Computed values

- YCoGa5 (P4/mmm), neutral Co self-interstitial, calculated in a cell of 28 atoms: DFT-PBE (remark: doubtful) total magnetization of the cell 0.711 μB, maximum spin magnetic moment on a single atom 0.520 μB
- W2MoS5Se, Br at the S position (site 4 of 5) in a sheet, substitution level 1/15: DFT-PBE total magnetization of the cell 1 μB, maximum spin magnetic moment on a single atom 0.363 μB
- BaSr2O3 (P-3m1), neutral Sr vacancy, calculated in a cell of 24 atoms: DFT-PBE total magnetization of the cell 2 μB, maximum spin magnetic moment on a single atom 0.194 μB
- Cs2ZnBr4 (Pnma), Te substituting for Br (site 3 of 3), 1 in 16: DFT-PBE total magnetization of the cell 1.002 μB, maximum spin magnetic moment on a single atom 0.425 μB
- carborundum (SiC) (I-4m2), In at the Si position, -1.2% (001) epitaxial strain, dopant fraction 1/16: DFT-PBE (remark: doubtful) total magnetization of the cell 0.420 μB, maximum spin magnetic moment on a single atom 0.030 μB
- boron nitride (BN) (Cmc2_1), neutral B self-interstitial, (11-20)-oriented, in-plane biaxial strain of +1%, supercell size 32 atoms: DFT (LDA) (remark: doubtful: the moment doesn't fit the electron count, so bands are partly filled on this k-mesh) total magnetization of the cell 0.749 μB, maximum spin magnetic moment on a single atom 0.130 μB
- SiO2 (C2), N substituting for O (site 5 of 5), 12.5% N: DFT-PBE total magnetization of the cell 1 μB, maximum spin magnetic moment on a single atom 0.285 μB
- Ga2AlAs3 (P3m1), neutral As vacancy (next to 1 Al and 3 Ga), calculated in a cell of 24 atoms: RPBE+D3 (remark: doubtful) total magnetization of the cell 0.330 μB, maximum spin magnetic moment on a single atom 0.041 μB
- 15R-zinc(II) sulfide, P at the S position (site 4 of 5), substitution level 1/20: DFT (r2SCAN) (remark: doubtful: the moment doesn't fit the electron count, so bands are partly filled on this k-mesh) total magnetization of the cell 0.778 μB, maximum spin magnetic moment on a single atom 0.194 μB
- ordered In0.75Ga0.25P (R3m), Ge at the Ga position, substitution level 1/4: PBEsol+D3 (remark: doubtful) total magnetization of the cell 0.225 μB, maximum spin magnetic moment on a single atom 0.048 μB
- Al2PSb (P-4m2), Ge substituting for Al, 1 in 16: DFT (LDA) (remark: doubtful) total magnetization of the cell 0.132 μB, maximum spin magnetic moment on a single atom 0.020 μB
- ordered Ba0.5Ca0.5Ga2O4 (Imm2), neutral Ga vacancy, calculated in a cell of 28 atoms: DFT-PBEsol total magnetization of the cell 2.999 μB, maximum spin magnetic moment on a single atom 0.531 μB
- alpha-LiAlO2 (R-3m), neutral Li vacancy, 52-atom cell: DFT-PBEsol (remark: doubtful: the moment doesn't fit the electron count, so bands are partly filled on this k-mesh) total magnetization of the cell 0.545 μB, maximum spin magnetic moment on a single atom 0.027 μB
- ordered Hf0.8Zr0.2S2, As at the S position (site 3 of 3) in a sheet, doped with 10% arsenic: PW91 (remark: doubtful) total magnetization of the cell 0.194 μB, maximum spin magnetic moment on a single atom 0.038 μB
- beta-trisilicon tetranitride (P6_3/m), O at the N position (site 2 of 2), doped with 3.12% oxygen: DFT (LDA) (remark: doubtful) total magnetization of the cell 0.000 μB, maximum spin magnetic moment on a single atom 0.000 μB
- ordered Hf0.25Zr0.75O2 (Pmm2), Ta at the Zr position (site 2 of 2), substitution level 1/6: DFT-PBE total magnetization of the cell 0.916 μB, maximum spin magnetic moment on a single atom 0.608 μB